First-principles data

RbCaH3 (Pm-3m), Y substituting for Ca, 25% Y by GGA-PBEsol (remark: doubtful) → net spin magnetization integrated over the cell 0.111 μB, maximum local spin moment 0.019 μB
BeZnI<sub>4</sub> (beryllium zinc iodide) (I222), Zn-site In, substituted fraction x = 1/8 by EV93 → net spin magnetization integrated over the cell 1.086 μB, maximum local spin moment 0.313 μB
Sc2IrBiO8 (Cmmm), neutral Bi-on-Sc antisite, 24-atom cell by r²SCAN (remark: not the ground state; doubtful: the moment doesn't fit the electron count, so bands are partly filled on this k-mesh) → net spin magnetization integrated over the cell 2.617 μB, maximum local spin moment 0.742 μB
Al<sub>3</sub>AsSb<sub>2</sub> (P6<sub>3</sub>mc), neutral Al antisite on the As site, 48 atoms/cell by GGA-PBEsol (remark: doubtful: the moment doesn't fit the electron count, so bands are partly filled on this k-mesh) → net spin magnetization integrated over the cell 1.556 μB, maximum local spin moment 0.245 μB